Simulation summary

* antimony tritelluride (space group C2/m, no. 12), Te antisite on the Sb site, atomic position 4i: 0.24, 0, 0.68: DFT-HSE06 (remark: further charges may be stable) transition level above valence band (+1/-1) 0.43 eV, transition level below conduction band (+1/-1) 0.08 eV
* Cu2GeS3 (space group Imm2), interstitial H: DFT-HSE06 transition level above valence band (+1/-1) 0.49 eV, transition level below conduction band (+1/-1) 0.15 eV
* TiGa4O8 (space group C2/m, no. 12), Ti self-interstitial: r2SCAN with HSE06 band edges (remark: further charges may be stable) transition level above valence band (+4/+3) 2.45 eV, transition level below conduction band (+4/+3) 1.81 eV, transition level above valence band (+3/+2) 3.18 eV, transition level below conduction band (+3/+2) 1.08 eV
* silicon-I, Er on a lattice site: DFT-HSE06 (remark: 4f levels left out) transition level above valence band (+1/0) 0.33 eV, transition level below conduction band (+1/0) 0.81 eV, transition level above valence band (0/-1) 0.52 eV, transition level below conduction band (0/-1) 0.62 eV [experimental value: Si (Fd-3m): defect level below the conduction band = 170 meV (for Er, donor, Er-related defect, thermal activation energy of photocurrent, junction photocurrent spectroscopy)]
* alpha-SnS (space group Pnma), S on Sn's site: DFT-HSE06 transition level above valence band (0/-2) 0.56 eV, transition level below conduction band (0/-2) 0.62 eV
* Cu2SiSeS2 (space group Imm2), F on S's site: DFT-HSE06 (remark: further charges may be stable) transition level above valence band (+1/-1) 1.18 eV, transition level below conduction band (+1/-1) 0.08 eV
* In2AuCuS4 (space group Fmm2, no. 42), vacant S site, on the 8c site with fractional coordinates (0, 0.25, 0.1): DFT-HSE06 transition level above valence band (+2/0) 0.67 eV, transition level below conduction band (+2/0) 1.08 eV
* NASICON-type SrZr4P6O24, vacant O site, 18f (0.0, 0.18, 0.09): r2SCAN with HSE06 band edges transition level above valence band (-1/-2) 6.31 eV, transition level below conduction band (-1/-2) 0.11 eV
* Bi2Ba4O (space group I4mm, no. 107), substitutional Te on the Bi site, 2a position with (x, y, z) = (0, 0, 0.53): r2SCAN+rVV10 with HSE06 band edges (remark: further charges may be stable) transition level above valence band (+1/0) 1.06 eV
* TiSn2O4 (space group P42/mbc), V on Ti's site: r2SCAN with HSE06 band edges transition level above valence band (+1/0) 0.35 eV
* potassium uranate (space group I4/mmm, no. 139), substitutional Co on the U site: r2SCAN with HSE06 band edges transition level above valence band (+2/+1) 0.79 eV
* Mg2P2Se6 (space group R-3, no. 148), substitutional Sb on the Se site: r2SCAN+rVV10 with HSE06 band edges transition level above valence band (+1/0) 0.84 eV